Calculated properties

Within binary-encounter-Bethe (BEB) theory on G0W0 levels//ωB97X-D3(BJ), gaseous SbH2(vinyl) (name: dihydrido(vinyl)antimony) (remark: not checked against measurements) is found to have an electron-impact ionization rate coefficient (Maxwellian electrons, kT = 2 eV) of 4.5e-16 m³/s, an electron-impact ionization rate coefficient (Maxwellian electrons, kT = 3 eV) of 3.3e-15 m³/s, an electron-impact ionization rate coefficient (Maxwellian electrons, kT = 5 eV) of 1.9e-14 m³/s and an electron-impact ionization rate coefficient (Maxwellian electrons, kT = 10 eV) of 9e-14 m³/s.
Within binary-encounter-Bethe (BEB) theory on Hartree-Fock orbitals with an ωB97M-V threshold, gaseous MgCp2(NH3) (name: amminebis(cyclopentadienyl)magnesium) (remark: not checked against measurements) is found to have an electron-impact ionization rate coefficient (Maxwellian electrons, kT = 2 eV) of 2e-15 m³/s, an electron-impact ionization rate coefficient (Maxwellian electrons, kT = 3 eV) of 1.1e-14 m³/s, an electron-impact ionization rate coefficient (Maxwellian electrons, kT = 5 eV) of 5.2e-14 m³/s and an electron-impact ionization rate coefficient (Maxwellian electrons, kT = 10 eV) of 2.2e-13 m³/s.
gaseous Rh(iPr-amd) (name: (N,N'-diisopropylacetamidinato)rhodium) was studied in binary-encounter-Bethe (BEB) theory on G0W0 levels//ωB97X-D3(BJ) (remark: not checked against measurements; a ground state's spin is unsure; spin-contaminated), where its electron-impact ionization rate coefficient (Maxwellian electrons, kT = 2 eV) equals 3.2e-15 m³/s, its electron-impact ionization rate coefficient (Maxwellian electrons, kT = 3 eV) equals 1.6e-14 m³/s, its electron-impact ionization rate coefficient (Maxwellian electrons, kT = 5 eV) equals 7.2e-14 m³/s and its electron-impact ionization rate coefficient (Maxwellian electrons, kT = 10 eV) equals 3e-13 m³/s.
gaseous HfCp(OH)3 (name: (cyclopentadienyl)trihydroxohafnium) was studied in binary-encounter-Bethe (BEB) theory on G0W0 levels//ωB97X-D3(BJ) (remark: not checked against measurements), where its electron-impact ionization rate coefficient (Maxwellian electrons, kT = 2 eV) equals 6.5e-16 m³/s, its electron-impact ionization rate coefficient (Maxwellian electrons, kT = 3 eV) equals 4.9e-15 m³/s, its electron-impact ionization rate coefficient (Maxwellian electrons, kT = 5 eV) equals 3.1e-14 m³/s and its electron-impact ionization rate coefficient (Maxwellian electrons, kT = 10 eV) equals 1.6e-13 m³/s.